First-principles data

* freestanding (010)-oriented ZrO2 thin film 6 cation layers thick, cut from the ferroelectric orthorhombic Pca2_1 phase, uncapped slab with 1×2 periodicity, polar axis ∥ c: r2SCAN+rVV10 (remark: this method missed its lab check) change from the bulk in the spacing between cation layers 1 and 2 (counted from the face with the higher vacuum level) 7.5 %, change from the bulk in the spacing between cation layers 2 and 3 (counted from the face with the higher vacuum level) -3.9 %, change from the bulk in the spacing between cation layers 3 and 4 (counted from the face with the higher vacuum level) 3.8 %, change from the bulk in the spacing between cation layers 4 and 5 (counted from the face with the higher vacuum level) 0.0 %, change from the bulk in the spacing between cation layers 5 and 6 (counted from the face with the higher vacuum level) -3.1 %